First-principles data

We ran r2SCAN on Eu2ScSbO6 [Fm-3m] and found that its saturation magnetization is 1.25 T.
When MnRh4Sc3 [P4/mmm] is calculated with r2SCAN, the saturation magnetization is 0.42 T and the DOS spin polarization at EF is 13 %.
When LiNiMnO4 [Imma] is calculated with r2SCAN+U, the saturation magnetization is 0.70 T.
When TiVRu2 [P4/mmm] is calculated with r2SCAN, the saturation magnetization is 0.14 T and the DOS spin polarization at EF is 65 %.
When Ba3EuNb2O9 [P-3m1] is calculated with r2SCAN, the saturation magnetization is 0.36 T and the DOS spin polarization at EF is 96 %.
We ran r2SCAN on Co3Ti5 [P4/mmm] and found that its saturation magnetization is 0.20 T and its DOS spin polarization at EF is 18 %.
When Cs2CrBr2Cl4 [Fmmm] is calculated with r2SCAN+U+rVV10, the saturation magnetization is 0.088 T and the DOS spin polarization at EF is 83 %.
We ran r2SCAN on Ba8Ag2As [Cm] and found that its saturation magnetization is 0.013 T and its DOS spin polarization at EF is -13 %.
When O7UY3 [Cmcm] is calculated with r2SCAN+U, the saturation magnetization is 0.075 T.
When PtRh2V3 [Imma] is calculated with r2SCAN, the saturation magnetization is 0.045 T and the DOS spin polarization at EF is -6 %.
When Gd3Ni8Sn4 [P63mc] is calculated with r2SCAN, the saturation magnetization is 1.09 T and the DOS spin polarization at EF is 8 %.
When MnNa2Te6Ti2 [C2/m] is calculated with r2SCAN+rVV10, the saturation magnetization is 0.19 T and the DOS spin polarization at EF is 88 %.